Relaxed structures from a DFT study of Mg on Si's site at the C core of the 30° Shockley partial in SiC (F-43m)

They can include metastable forms and reference structures, such as a clean host or a free molecule. Learned potentials proposed many of the starting structures, and made any amorphous part.

The defect in the dipole's cell (C288MgSi287), relaxed in r2SCAN:
576
Lattice="16.4965 -15.1155 0.7512 15.6266 15.1155 -0.6638 0 0 12.3218" pbc="T T T"
C 9.609 7.234 -0.27
Si 20.341 5.341 -0.167
C 20.321 7.219 -0.173
Si 11.405 7.856 -0.187
Si 22.091 7.85 -0.23
C 11.424 9.75 -0.165
C 16.853 2.196 -0.055
Si 13.275 2.829 -0.092
Si 18.618 2.828 -0.079
C 13.225 4.712 -0.142
C 18.573 4.711 -0.123
Si 15.005 5.336 -0.121
C 14.986 7.22 -0.131
Si 16.764 7.842 -0.127
C 16.765 9.725 -0.102
Si 18.54 10.339 -0.123
Si 13.219 10.37 -0.104
C 18.555 12.214 -0.071
Si 11.678 0.31 0.028
C 13.268 12.262 -0.033
Si 15.067 12.895 -0.012
C 9.983 -0.355 0.076
Si 9.991 -2.252 0.203
Si 20.631 -2.187 0.18
C 22.52 -5.328 0.319
C 8.277 -3.011 0.316
C 24.321 -2.757 0.335
C 6.461 -5.4 0.448
Si 8.253 -4.834 0.352
Si 24.315 -4.678 0.389
Si 4.694 -2.302 0.502
C 4.706 -0.464 0.489
Si 26.15 -2.172 0.656
Si 3.082 0.312 0.792
C 31.685 -0.324 0.856
Si 29.931 0.318 0.904
C 3.271 2.197 0.944
C 7.482 -0.6 0.964
C 26.305 -0.284 0.959
Si 5.102 2.824 1.032
Si 26.526 2.894 1.139
C 5.103 4.728 1.064
C 26.547 4.765 1.169
Si 6.911 5.33 1.2
Si 8.711 7.881 1.244
C 8.781 2.17 1.321
C 24.754 2.347 1.258
C 10.53 4.712 1.331
Si 22.996 5.384 1.286
C 22.984 7.251 1.293
Si 10.569 2.823 1.385
Si 21.272 2.843 1.402
C 15.903 4.709 1.428
C 21.237 4.726 1.365
Si 12.317 5.338 1.382
Si 17.678 5.335 1.417
C 12.306 7.229 1.367
C 17.657 7.218 1.408
Si 19.431 7.841 1.38
Si 14.093 7.851 1.407
C 14.105 9.741 1.435
C 19.426 9.72 1.4
C 23.088 -0.308 1.492
Si 9.007 0.309 1.528
C 14.18 2.196 1.472
C 19.516 2.204 1.466
Si 15.952 2.825 1.473
Si 15.89 10.364 1.451
C 15.931 12.255 1.514
Si 17.719 12.883 1.504
C 12.52 -0.322 1.609
C 17.843 -0.317 1.582
Si 14.278 0.311 1.579
Si 19.599 0.32 1.551
Si 24.728 0.528 1.594
C 14.407 -12.902 1.699
Si 16.193 -12.273 1.684
C 16.236 -10.382 1.738
C 14.445 -5.346 1.748
Si 16.22 -4.719 1.737
C 16.171 -2.833 1.684
Si 12.606 -2.207 1.695
Si 17.941 -2.202 1.683
Si 18.024 -9.757 1.754
Si 12.693 -9.737 1.781
C 12.692 -7.856 1.794
C 18.034 -7.864 1.77
Si 14.466 -7.231 1.765
Si 19.822 -7.236 1.805
C 19.811 -5.343 1.783
Si 10.886 -4.733 1.805
Si 21.598 -4.709 1.831
C 10.848 -2.848 1.762
C 21.556 -2.82 1.764
Si 7.325 -2.337 1.789
Si 23.334 -2.157 1.787
C 23.419 -7.875 1.922
Si 9.136 -7.252 1.892
C 9.123 -5.381 1.899
C 25.222 -5.323 1.966
Si 5.567 -4.774 2.006
C 5.564 -2.889 2.033
Si 27.027 -4.722 2.115
C 27.067 -2.83 2.191
Mg 5.851 0.285 2.243
Si 28.884 -2.215 2.267
C 2.192 -0.337 2.297
Si 0.446 0.314 2.339
C 29.031 -0.321 2.421
Si 27.298 0.325 2.508
C 27.381 2.226 2.648
C 6.037 2.334 2.579
Si 25.663 5.384 2.731
Si 7.812 2.798 2.799
Si 23.892 2.946 2.826
C 7.844 4.712 2.775
C 23.879 4.798 2.815
Si 9.618 5.346 2.846
C 9.619 7.248 2.811
Si 22.094 7.862 2.848
C 22.165 2.224 2.942
C 13.22 4.708 2.94
Si 20.343 5.345 2.913
C 20.324 7.225 2.908
Si 11.409 7.865 2.894
C 11.424 9.758 2.916
Si 22.224 0.332 3.042
C 11.479 2.189 2.966
C 16.856 2.197 3.024
Si 13.265 2.821 2.991
Si 18.619 2.83 3
C 18.575 4.713 2.957
Si 15.002 5.335 2.96
C 14.986 7.221 2.95
Si 16.767 7.847 2.954
C 16.772 9.733 2.979
Si 13.217 10.375 2.978
Si 18.55 10.358 2.96
C 18.583 12.241 3.014
C 15.189 -0.32 3.123
C 20.486 -0.309 3.119
Si 11.572 0.309 3.118
Si 16.943 0.312 3.108
C 13.259 12.266 3.051
Si 15.056 12.898 3.071
C 17.068 -12.905 3.212
Si 18.871 -12.279 3.237
C 13.507 -2.839 3.235
C 18.853 -2.83 3.248
Si 15.269 -2.205 3.211
C 9.755 -0.335 3.182
Si 13.533 -12.265 3.257
C 13.57 -10.375 3.305
C 18.912 -10.384 3.294
Si 15.351 -9.749 3.286
C 15.356 -7.86 3.302
Si 11.803 -7.235 3.345
Si 17.139 -7.235 3.305
C 11.784 -5.356 3.331
C 17.121 -5.346 3.287
Si 13.552 -4.722 3.287
Si 18.902 -4.717 3.305
Si 9.929 -2.213 3.287
Si 20.628 -2.193 3.265
Si 20.71 -9.756 3.352
C 10.033 -7.867 3.405
C 20.724 -7.857 3.361
Si 22.519 -7.231 3.435
C 22.523 -5.323 3.4
Si 8.21 -4.735 3.437
C 8.16 -2.804 3.415
C 24.332 -2.745 3.412
C 6.452 -5.378 3.527
Si 24.319 -4.672 3.469
Si 4.731 -2.227 3.651
Si 26.18 -2.183 3.734
C 4.803 -0.402 3.898
C 31.653 -0.322 3.941
Si 3.119 0.301 3.865
Si 29.907 0.319 3.994
Si 24.775 0.527 3.958
C 3.264 2.206 4.014
C 26.421 -0.316 4.051
Si 5.09 2.846 4.074
Si 26.54 2.901 4.223
C 5.101 4.745 4.163
C 26.553 4.77 4.25
C 24.783 2.341 4.343
Si 6.91 5.337 4.273
Si 8.711 7.883 4.323
C 8.755 2.146 4.422
C 10.523 4.702 4.414
C 21.235 4.727 4.445
Si 22.994 5.387 4.372
C 12.305 7.226 4.447
C 22.983 7.254 4.371
C 14.181 2.195 4.549
C 19.512 2.204 4.546
Si 10.55 2.806 4.475
Si 21.269 2.845 4.485
C 15.904 4.709 4.508
Si 12.313 5.334 4.465
Si 17.678 5.336 4.497
C 17.657 7.219 4.489
Si 19.431 7.844 4.461
Si 14.092 7.85 4.487
C 14.105 9.74 4.514
C 19.426 9.721 4.483
Si 15.89 10.367 4.53
C 23.197 -0.272 4.597
Si 14.278 0.31 4.636
Si 19.588 0.32 4.64
Si 15.952 2.824 4.552
C 15.928 12.256 4.591
Si 17.71 12.898 4.577
C 12.521 -0.326 4.651
C 17.836 -0.318 4.666
C 14.397 -12.901 4.78
Si 16.184 -12.27 4.763
C 16.232 -10.379 4.818
Si 18.021 -9.751 4.833
C 18.034 -7.859 4.85
Si 14.468 -7.23 4.846
C 14.446 -5.346 4.83
Si 16.22 -4.719 4.818
C 10.845 -2.853 4.811
C 16.17 -2.834 4.766
C 21.573 -2.806 4.845
Si 12.602 -2.211 4.759
Si 17.939 -2.202 4.765
Si 8.908 0.277 4.807
Si 12.697 -9.734 4.862
C 12.694 -7.854 4.876
Si 9.136 -7.251 4.95
Si 19.823 -7.23 4.888
C 9.122 -5.381 4.938
C 19.815 -5.337 4.864
Si 10.885 -4.735 4.869
Si 21.604 -4.7 4.912
Si 23.363 -2.138 4.875
C 23.419 -7.87 5.004
C 25.22 -5.322 5.048
Si 5.571 -4.776 5.098
C 5.574 -2.917 5.149
Si 7.321 -2.291 5.083
Si 27.025 -4.722 5.2
C 27.061 -2.83 5.286
Si 28.877 -2.208 5.357
C 2.157 -0.321 5.363
Si 0.428 0.319 5.409
Si 5.681 0.29 5.394
C 29.006 -0.314 5.526
Si 27.251 0.337 5.609
C 5.951 2.182 5.634
C 7.322 -0.484 5.67
C 27.38 2.231 5.735
Si 25.659 5.385 5.809
Si 7.792 2.765 5.878
Si 23.898 2.904 5.894
C 7.808 4.68 5.855
C 23.883 4.775 5.888
Si 9.605 5.327 5.925
C 9.609 7.235 5.891
Si 22.093 7.852 5.929
C 11.501 2.189 6.043
C 22.162 2.225 6.017
C 13.225 4.712 6.02
C 18.573 4.711 6.037
Si 15.005 5.337 6.041
Si 20.342 5.342 5.994
C 14.988 7.223 6.031
C 20.323 7.22 5.988
Si 16.767 7.848 6.034
Si 11.405 7.856 5.974
C 11.423 9.75 5.996
Si 18.548 10.36 6.038
Si 22.258 0.343 6.105
C 16.853 2.196 6.105
Si 13.273 2.827 6.069
Si 18.618 2.829 6.081
C 16.771 9.734 6.06
Si 13.219 10.371 6.057
C 18.566 12.245 6.093
C 13.265 12.262 6.13
C 9.967 -0.36 6.249
C 15.171 -0.319 6.203
C 20.502 -0.303 6.182
Si 11.662 0.304 6.188
Si 16.934 0.311 6.188
Si 15.062 12.898 6.151
C 17.059 -12.9 6.29
Si 13.53 -12.265 6.342
Si 18.862 -12.271 6.303
C 13.497 -2.835 6.313
C 18.856 -2.828 6.327
Si 15.263 -2.204 6.29
Si 20.632 -2.186 6.341
C 13.57 -10.375 6.387
C 18.907 -10.378 6.373
Si 15.35 -9.749 6.367
Si 20.703 -9.75 6.434
C 15.357 -7.86 6.383
C 20.72 -7.854 6.447
Si 11.799 -7.232 6.424
Si 17.139 -7.234 6.386
C 11.776 -5.351 6.409
C 17.122 -5.345 6.368
Si 13.547 -4.72 6.366
Si 18.903 -4.716 6.386
Si 9.983 -2.25 6.367
C 10.025 -7.856 6.482
Si 22.516 -7.232 6.517
C 22.52 -5.325 6.483
Si 8.251 -4.818 6.511
C 8.27 -2.996 6.493
C 24.322 -2.756 6.497
C 6.465 -5.401 6.607
Si 24.315 -4.676 6.551
Si 4.702 -2.233 6.707
Si 26.15 -2.171 6.818
C 4.726 -0.34 6.864
Si 3.038 0.318 6.927
C 31.668 -0.321 7.027
C 26.306 -0.284 7.121
Si 29.922 0.319 7.07
C 3.235 2.212 7.094
Si 5.057 2.825 7.155
C 5.098 4.72 7.236
Si 26.526 2.893 7.3
C 26.547 4.765 7.329
C 7.368 -0.504 7.413
C 24.754 2.347 7.419
Si 6.904 5.324 7.357
Si 22.997 5.381 7.445
C 22.987 7.246 7.45
Si 8.708 7.877 7.405
C 8.787 2.147 7.479
Si 10.566 2.813 7.544
C 10.526 4.705 7.491
C 21.237 4.724 7.525
Si 12.315 5.336 7.543
C 12.305 7.227 7.528
Si 19.433 7.845 7.539
C 14.182 2.196 7.632
C 19.516 2.204 7.626
Si 15.953 2.825 7.634
Si 21.272 2.843 7.562
C 15.905 4.71 7.588
Si 17.678 5.337 7.578
C 17.658 7.22 7.569
Si 14.093 7.851 7.568
C 14.106 9.741 7.596
C 19.431 9.725 7.558
Si 15.892 10.368 7.611
C 17.843 -0.317 7.742
C 23.088 -0.308 7.653
Si 9.001 0.271 7.709
Si 14.28 0.311 7.735
Si 19.599 0.32 7.711
C 15.932 12.258 7.676
Si 17.718 12.892 7.662
Si 16.186 -12.269 7.844
C 16.171 -2.833 7.844
Si 17.941 -2.202 7.843
C 12.526 -0.325 7.763
Si 24.729 0.528 7.756
C 14.401 -12.9 7.862
C 16.232 -10.379 7.901
Si 18.019 -9.753 7.915
Si 12.693 -9.737 7.941
C 18.032 -7.861 7.933
Si 14.466 -7.231 7.926
C 14.445 -5.346 7.908
C 19.81 -5.341 7.947
Si 16.22 -4.719 7.897
C 10.856 -2.855 7.917
C 21.556 -2.819 7.926
Si 12.609 -2.21 7.852
Si 23.334 -2.157 7.948
C 12.691 -7.856 7.954
Si 9.138 -7.255 8.047
Si 19.819 -7.232 7.971
C 9.129 -5.389 8.05
Si 10.889 -4.738 7.961
Si 21.597 -4.708 7.993
Si 7.357 -2.311 7.975
C 23.416 -7.88 8.085
C 25.22 -5.327 8.128
Si 5.577 -4.773 8.161
C 5.591 -2.903 8.188
Si 27.025 -4.724 8.276
Si 5.802 0.276 8.281
C 27.065 -2.832 8.353
Si 28.883 -2.215 8.43
C 2.184 -0.329 8.461
Si 0.44 0.316 8.503
C 29.029 -0.321 8.589
Si 27.297 0.325 8.673
C 5.994 2.153 8.685
C 27.38 2.226 8.811
Si 7.819 2.749 8.942
C 7.815 4.668 8.932
Si 25.663 5.382 8.891
Si 23.892 2.945 8.987
C 23.879 4.797 8.975
Si 9.608 5.324 9.004
C 9.609 7.232 8.971
Si 22.097 7.853 9.005
C 11.487 2.186 9.124
C 22.164 2.223 9.103
C 13.221 4.708 9.1
C 18.575 4.712 9.117
Si 15.003 5.335 9.121
Si 20.344 5.343 9.073
C 14.988 7.223 9.11
C 20.325 7.222 9.066
Si 16.769 7.848 9.114
Si 11.404 7.856 9.055
C 16.777 9.737 9.139
C 11.42 9.753 9.077
Si 13.216 10.372 9.139
Si 18.559 10.359 9.117
Si 22.223 0.332 9.203
C 16.856 2.197 9.185
Si 13.268 2.821 9.15
Si 18.619 2.829 9.161
C 13.26 12.264 9.213
C 18.601 12.25 9.169
Si 15.058 12.896 9.231
C 9.809 -0.348 9.339
C 15.191 -0.32 9.283
C 20.485 -0.309 9.28
Si 11.594 0.304 9.275
Si 16.944 0.312 9.268
C 17.061 -12.904 9.375
Si 13.532 -12.265 9.421
Si 18.859 -12.276 9.391
Si 15.349 -9.749 9.449
C 17.119 -5.345 9.449
Si 13.552 -4.723 9.448
C 13.51 -2.839 9.395
C 18.852 -2.829 9.41
Si 9.95 -2.226 9.447
Si 15.271 -2.205 9.371
Si 20.627 -2.192 9.426
C 13.569 -10.375 9.468
C 18.908 -10.384 9.458
Si 20.705 -9.763 9.515
C 15.355 -7.86 9.465
C 20.722 -7.863 9.525
Si 11.804 -7.237 9.506
Si 17.137 -7.234 9.468
C 11.786 -5.358 9.491
Si 18.9 -4.716 9.467
C 10.034 -7.869 9.564
Si 22.517 -7.236 9.597
C 22.521 -5.326 9.562
Si 8.223 -4.756 9.589
Si 24.318 -4.675 9.63
C 8.192 -2.846 9.569
C 24.33 -2.748 9.574
C 6.461 -5.393 9.68
Si 4.768 -2.255 9.77
Si 26.179 -2.184 9.896
C 4.953 -0.359 9.863
Si 3.158 0.299 9.979
C 31.662 -0.325 10.109
Si 24.773 0.527 10.121
C 26.419 -0.317 10.214
Si 29.91 0.318 10.161
C 3.27 2.192 10.167
Si 5.083 2.803 10.233
C 5.109 4.705 10.308
Si 26.539 2.901 10.386
C 26.552 4.77 10.412
Si 6.909 5.32 10.434
C 24.783 2.341 10.505
Si 22.994 5.386 10.534
C 22.983 7.251 10.533
Si 8.708 7.876 10.484
C 8.76 2.13 10.573
Si 10.558 2.802 10.629
Si 21.268 2.844 10.646
C 10.52 4.697 10.573
C 21.235 4.726 10.606
Si 12.312 5.332 10.624
C 12.303 7.224 10.607
C 17.657 7.216 10.649
Si 14.092 7.849 10.648
Si 19.431 7.838 10.619
C 19.427 9.714 10.641
C 14.184 2.196 10.71
C 19.512 2.204 10.707
Si 15.954 2.825 10.713
C 15.905 4.709 10.668
Si 17.678 5.334 10.657
C 14.105 9.739 10.674
Si 15.892 10.364 10.689
C 15.935 12.255 10.749
Si 17.724 12.882 10.731
C 12.535 -0.326 10.815
C 17.835 -0.317 10.828
C 23.196 -0.272 10.758
Si 14.286 0.311 10.8
Si 19.588 0.32 10.802
C 14.399 -12.902 10.943
Si 16.187 -12.271 10.927
C 16.169 -2.833 10.928
Si 12.611 -2.211 10.922
Si 17.938 -2.201 10.926
Si 8.96 0.263 10.918
C 16.232 -10.381 10.982
Si 18.021 -9.755 10.997
Si 12.695 -9.734 11.024
C 12.692 -7.854 11.039
C 18.033 -7.862 11.013
Si 14.466 -7.23 11.009
Si 19.822 -7.232 11.049
C 14.445 -5.345 10.992
C 19.814 -5.338 11.024
Si 10.89 -4.74 11.032
Si 16.219 -4.718 10.98
C 10.857 -2.859 10.976
C 21.572 -2.807 11.006
Si 23.362 -2.139 11.035
Si 9.137 -7.258 11.112
C 9.128 -5.391 11.1
Si 21.603 -4.702 11.073
C 23.417 -7.883 11.163
C 25.219 -5.327 11.208
Si 5.577 -4.799 11.244
Si 7.345 -2.345 11.19
C 5.588 -2.943 11.279
Si 27.024 -4.726 11.361
C 27.061 -2.833 11.446
Si 28.877 -2.209 11.517
C 2.222 -0.336 11.501
Si 5.758 0.267 11.495
Si 0.458 0.316 11.568
C 7.395 -0.537 11.718
C 29.007 -0.315 11.688
Si 27.251 0.337 11.771
C 5.974 2.154 11.792
C 27.381 2.23 11.896
Si 7.805 2.763 12.034
C 7.811 4.676 12.014
Si 25.658 5.386 11.972
Si 23.897 2.904 12.056
C 23.882 4.776 12.051
Si 9.607 5.327 12.086
C 11.502 2.193 12.205
C 22.161 2.225 12.178
C 20.502 -0.303 12.344
Si 22.257 0.343 12.266
C 15.173 -0.319 12.368
Si 16.935 0.311 12.351
C 17.076 -12.907 12.451
Si 13.531 -12.266 12.504
Si 18.881 -12.285 12.472
C 13.57 -10.376 12.549
C 18.915 -10.391 12.534
Si 15.35 -9.75 12.53
C 15.357 -7.861 12.545
Si 17.138 -7.235 12.548
C 17.122 -5.346 12.529
Si 13.547 -4.719 12.53
Si 18.903 -4.716 12.546
C 13.498 -2.834 12.479
C 18.856 -2.828 12.488
Si 15.264 -2.204 12.454
Si 20.71 -9.764 12.59
C 10.024 -7.855 12.647
C 20.723 -7.863 12.599
Si 11.799 -7.232 12.588
C 11.775 -5.35 12.575
Si 22.517 -7.237 12.676
